Calculated properties

Rh3Zr5H in P6_3/mcm, hexagonal | DFT (r2SCAN) | theoretical density 8.22 g/cm3 | energy relative to competing phases 55 meV/atom | atomisation energy per atom 5.87 eV/atom | electronic density of states at the Fermi level N(EF) 0.72 per eV per atom
AlTiSi in Cmcm, orthorhombic | DFT (r2SCAN) | theoretical density 3.83 g/cm3 | energy relative to competing phases 55 meV/atom | atomisation energy per atom 4.82 eV/atom | electronic density of states at the Fermi level N(EF) 0.37 per eV per atom
Pt5Pr4Sr in Cmcm, orthorhombic | r2SCAN, from the Fermi surface | average plasma frequency ωp 3.97 eV
In3Sn4P3S4 in P1 | r2SCAN+rVV10 | net magnetization 0.00 Bohr magnetons per atom